Computed values

We ran VASP (PBEsol with hybrid band edges) on beryllium-doped BAs with a dopant concentration of 10^19 cm⁻³, grown at 880 °C and anion share 1 (remark: an upper limit) and found that its log10 of the compensating charge per cm³ is 12.

We ran our DFT code (r2SCAN) on 4H-SiC, doped with 10^16.5 cm⁻³ Al, grown at 1200 °C with anion share 0.9 (remark: an upper limit) and found that its log10 of the compensating charge per cm³ is 12.

We ran VASP (PBEsol) on 800 °C-grown Si with 10^17.3/cm³ In doping (remark: an upper limit) and found that its log10 of the compensating charge per cm³ is 12.

We ran VASP (PBEsol) on BAs, doped with 10^17.15 cm⁻³ Zn, grown at 900 °C with anion share 0 and 10^−1 bar of hydrogen, annealed at 700 °C (remark: an upper limit) and found that its log10 of the compensating charge per cm³ is 12.

We ran our DFT code (r2SCAN) on GaAs, doped with 10^17 cm⁻³ Zn, grown at 700 °C with anion share 0.4 (remark: an upper limit) and found that its log10 of the compensating charge per cm³ is 12.

When CuGaO2, doped with 10^19.7 cm⁻³ Mg, grown at 1100 °C with anion share 0.55 and copper share 1 is calculated with VASP (PBEsol), the log10 of the compensating charge per cm³ is 17.14.

We ran VASP (PBEsol with hybrid band edges) on thallium-doped SnS with a dopant concentration of 10^17.7 cm⁻³, grown at 360 °C and anion share 1 (remark: an upper limit) and found that its log10 of the compensating charge per cm³ is 12.

When WS2 with 15% MoS2, doped with 10^20.7 cm⁻³ Nb, grown at 1100 °C with anion share 0.65 is calculated with VASP (PBEsol) (remark: an upper limit), the log10 of the compensating charge per cm³ is 12.

When Ge with 45% Si, doped with 10^20.55 cm⁻³ Ga, grown at 600 °C with 10^−1 bar of hydrogen, annealed at 300 °C is calculated with our DFT code (r2SCAN) (remark: an upper limit), the log10 of the compensating charge per cm³ is 12.

When niobium-doped WSe$_2$ with a dopant concentration of 10^20.6 cm⁻³, grown at 1100 °C and anion share 0.5 is calculated with VASP (PBEsol with hybrid band edges) (remark: an upper limit), the log10 of the compensating charge per cm³ is 12.

We ran HSE06 defect energies with mass action on niobium-doped WS$_2$ with a dopant concentration of 10^20.4 cm⁻³, grown at 950 °C and anion share 0.85 (remark: an upper limit) and found that its log10 of the compensating charge per cm³ is 12.

When diamond (C), doped with 10^19 cm⁻³ B, grown at 1300 °C is calculated with VASP (PBEsol) (remark: an upper limit), the log10 of the compensating charge per cm³ is 12.

When a solid solution of 35 mol% SnO$_2$ in GeO$_2$, Ga-doped at a level of 10^15 cm⁻³, grown under hydrogen (10^−1 bar, 800 °C, anion share 1) and thermally annealed at 750 °C is calculated with VASP (PBEsol) (remark: hydrogen from H2 or its compound with the anion, whichever gives it the lower chemical potential; an upper limit), the log10 of the compensating charge per cm³ is 12.

We ran VASP (PBEsol) on SnS:Na (30% SnSe, [Na] = 10^19.6 cm⁻³, growth temperature 300 °C, anion share 1) (remark: an upper limit) and found that its log10 of the compensating charge per cm³ is 12.

When zinc-doped GaSb with a dopant concentration of 10^18.16 cm⁻³, grown at 425 °C and anion share 0.7 is calculated with VASP (PBEsol) (remark: an upper limit), the log10 of the compensating charge per cm³ is 12.

When 4H-SiC, doped with 10^17.7 cm⁻³ Al, grown at 1800 °C with anion share 1 is calculated with our DFT code (r2SCAN) (remark: an upper limit), the log10 of the compensating charge per cm³ is 12.

When niobium-doped MoS$_2$ with a dopant concentration of 10^20.67 cm⁻³, grown at 1100 °C and anion share 0.85 is calculated with VASP (PBEsol) (remark: an upper limit), the log10 of the compensating charge per cm³ is 12.

We ran VASP (PBEsol with hybrid band edges) on CuInSe$_2$ grown at 600 °C (anion share 1, Cu share 0.8) with P at a doping level of 10^18 cm⁻³ and found that its log10 of the compensating charge per cm³ is 20.41 and its supersaturation is 0.147 eV.

We ran our DFT code (r2SCAN) on GaAs, doped with 10^16.7 cm⁻³ Mg, grown at 520 °C with anion share 0.6 (remark: an upper limit) and found that its log10 of the compensating charge per cm³ is 12.

When CuGaS2 with 40% CuAlS2, doped with 10^16 cm⁻³ Zn, grown at 950 °C with anion share 1 and copper share 1 is calculated with HSE (33% exact exchange) defect energies with mass action, the log10 of the compensating charge per cm³ is 17.33 and the supersaturation is -1.12 eV.

We ran HSE (25% exact exchange in Si, 33% in Ge) defect energies with mass action on 880 °C-grown Ge with 10^19.84/cm³ Ga doping (remark: an upper limit) and found that its log10 of the compensating charge per cm³ is 12.

When Cu$_2$O grown in a hydrogen ambient (10^0 bar, 910 °C, anion share 1) with N at a doping level of 10^18 cm⁻³ and given a post-growth anneal at 600 °C is calculated with our DFT code (r2SCAN) (remark: hydrogen from H2 or its compound with the anion, whichever gives it the lower chemical potential), the log10 of the compensating charge per cm³ is 16.3 and the supersaturation is 0.285 eV.

We ran our DFT code (r2SCAN) on MoSe$_2$ grown in a hydrogen ambient (10^−4 bar, 1100 °C, anion share 0.72) with Nb at a doping level of 10^20.7 cm⁻³ and given a post-growth anneal at 675 °C (remark: an upper limit) and found that its log10 of the compensating charge per cm³ is 12.

We ran our DFT code (r2SCAN) on InP grown in a hydrogen ambient (10^−4 bar, 600 °C, anion share 0.7) with Mg at a doping level of 10^17.05 cm⁻³ and given a post-growth anneal at 600 °C (remark: an upper limit) and found that its log10 of the compensating charge per cm³ is 12.